B2 ScCu
functional: PET-OMAD-S (machine-learned potential)
isotropic shear modulus μ (Hill approximation): 40.73 GPa
E<sub>VRH</sub>: 106.2 GPa
second-order elastic constant C<sub>11</sub>: 126.0 GPa
second-order elastic constant C<sub>12</sub>: 72.51 GPa
second-order elastic constant C<sub>44</sub>: 53.98 GPa
Hill-averaged Poisson ratio: 0.304

Cu<sub>2</sub>PbSeTe<sub>2</sub> (Cmc2<sub>1</sub>)
functional: r2SCAN meta-GGA
near-Fermi-level density of states (DOS, window half-width ≈ 0.4 eV): 0.642 states/eV per atom

Mg<sub>4</sub>ZnSe<sub>5</sub> (I4/m)
functional: SevenNet-l3i5 (machine-learned potential)
remark: without LO-TO splitting
highest-frequency Γ mode without LO–TO splitting: 210 cm-1

Zn<sub>4</sub>SnTe<sub>5</sub> (I4/mmm)
functional: optB86b-vdW
near-Fermi-level density of states (DOS, window half-width ≈ 0.2 eV): 0.310 states/eV per atom

SrSc2S2Se2 (Cccm)
functional: MS2
directionally averaged hole effective mass (harmonic mean): 1.480 m_0

GdSnN (P4/nmm), under 2 GPa pressure
functional: HSE06 hybrid DFT
magnetization M: 2.19 μB per atom

Hf2AlSi2 (Immm), +1.6% biaxial strain in the (010) plane, other dimensions held
functional: r2SCAN meta-GGA
remark: without LO-TO splitting
highest-frequency Γ mode without LO–TO splitting: 439 cm-1

Al2GaInN4 (R-3m), -2% uniaxial strain along [0001]
functional: DFT (PBEsol)
lowest zone-center optical phonon frequency (negative if imaginary): 111.1 cm-1
lattice thermal conductivity at room temperature, averaged over x, y and z: 11.43 W m-1 K-1
lattice thermal conductivity κ<sub>⊥</sub> (normal to c) at room temperature: 12.47 W m-1 K-1
c-axis lattice thermal conductivity at room temperature: 9.344 W m-1 K-1
isotropic average of the lattice thermal conductivity tensor at room temperature in the absence of isotopic disorder: 11.47 W m-1 K-1

MgHg3S4 (I-42m)
functional: WC
V/N: 24.8 A^3/atom

W<sub>2</sub>B (ditungsten boride) (I4/mcm), uniaxially strained by +4.5% along [100], zero transverse strain
functional: r2SCAN meta-GGA
remark: without LO-TO splitting
highest-frequency Γ mode without LO–TO splitting: 555 cm-1

PbCr<sub>2</sub>O<sub>6</sub> (P-31m)
functional: SevenNet-l3i5 (machine-learned potential)
remark: doubtful: it relaxed to a cell whose proportions differ from the given one's by over 8%
lowest zone-center optical phonon frequency (negative if imaginary): -78.67 cm-1

CdAu<sub>2</sub>Ag<sub>6</sub>Zn<sub>3</sub> (C2/m)
functional: r2SCAN meta-GGA
near-Fermi-level density of states (DOS, window half-width ≈ 0.4 eV): 0.258 states/eV per atom
highest Γ-point phonon frequency of the simulation cell: 178.1 cm-1
excess enthalpy over a mechanical mixture of P4/mmm AuAg<sub>2</sub>Zn and P4/mmm CdAg<sub>2</sub>Zn: 3.291 meV/atom

Cu<sub>2</sub>TiSnO<sub>6</sub> (Pmm2)
functional: HSEsol
remark: not the ground state
largest local magnetic moment (spin contribution): 0.762 μB

LiYSe<sub>2</sub> (I4<sub>1</sub>/amd)
functional: HSEsol+SOC
calculated smallest direct gap: 2.100 eV

Li<sub>2</sub>InGaO<sub>4</sub> (I-4)
functional: r2SCAN meta-GGA
V/N: 11.8 A^3/atom

ScPdAgZn (F-43m)
functional: MACE-MPA-0 (machine-learned potential)
lowest zone-center optical phonon frequency (negative if imaginary): 85.67 cm-1

YFI<sub>2</sub> (P6<sub>3</sub>/mmc)
functional: PET-MAD-S 1.6+D3(BJ) (machine-learned potential)
isotropic shear modulus μ (Hill approximation): 16.40 GPa
E<sub>VRH</sub>: 41.33 GPa
second-order elastic constant C<sub>11</sub>: 89.24 GPa
second-order elastic constant C<sub>12</sub>: 34.78 GPa
second-order elastic constant C<sub>13</sub>: 6.82 GPa
second-order elastic constant C<sub>33</sub>: 30.55 GPa

matlockite-type BaFCl (P4/nmm)
functional: vdW-DF-cx
lowest zone-center optical phonon frequency (negative if imaginary): 81.15 cm-1

CsRb<sub>3</sub>Sr<sub>2</sub>Ca<sub>2</sub>As<sub>4</sub> (Fmm2)
functional: DFT (PBEsol)
lowest zone-center optical phonon frequency (negative if imaginary): 28.45 cm-1

MgZnSi<sub>2</sub>As<sub>4</sub> (Pc)
functional: DFT-LDA
V/N: 21.9 A^3/atom

VNbO<sub>5</sub> (P4/nmm)
functional: PET-OMat-S+D3(BJ) (machine-learned potential)
lowest zone-center optical phonon frequency (negative if imaginary): 70.23 cm-1

rock-salt indium nitride, uniaxially strained by +1% along [111], zero transverse strain
functional: PET-OMAD-S (machine-learned potential)
strain energy per atom: 1.280 meV/atom
axial stress under uniaxial loading (tensile positive): 3.226 GPa

Pb2Ge3 (R-3m)
functional: DFT (PBEsol)
remark: without LO-TO splitting
highest-frequency Γ mode without LO–TO splitting: 283 cm-1

Pd<sub>2</sub>MgCu<sub>3</sub> (P4/mmm)
functional: BEEF-vdW
near-Fermi-level density of states (DOS, window half-width ≈ 0.2 eV): 0.325 states/eV per atom

Ti<sub>2</sub>MoZr<sub>6</sub>N<sub>3</sub> (C2/m), uniaxially strained by -3% along [010], zero transverse strain
functional: PET-MAD-S 1.6 (machine-learned potential)
lowest zone-center optical phonon frequency (negative if imaginary): 85.08 cm-1

Sr<sub>4</sub>TeSe<sub>3</sub> (R-3m)
functional: r2SCAN meta-GGA
V/N: 32.5 A^3/atom

RbGeH2 (C2)
functional: r2SCAN meta-GGA
directionally averaged hole effective mass (harmonic mean): 1.902 m_0

BaNiF<sub>6</sub> (barium hexafluoronickelate(IV)) (R-3m)
functional: HSE06 hybrid DFT
ΔE<sub>f</sub>: -2.63 eV per atom

Si<sub>3</sub>GeTe<sub>4</sub>I<sub>4</sub> (P1), -1.5% (010) biaxial strain
functional: r2SCAN+D3(BJ)
calculated smallest direct gap: 0.979 eV

Co7In (Fm-3m)
functional: r2SCAN meta-GGA
ΔE<sub>f</sub>: 0.16 eV per atom

CaBiTe<sub>3</sub> (C2/m)
functional: PET-OMAD-S (machine-learned potential)
remark: doubtful: it relaxed to a cell whose proportions differ from the given one's by over 8%; without LO-TO splitting
highest-frequency Γ mode without LO–TO splitting: 157 cm-1

NaAuBaTeSe (P2)
functional: r2SCAN meta-GGA
electron effective mass m*: 0.46 m_0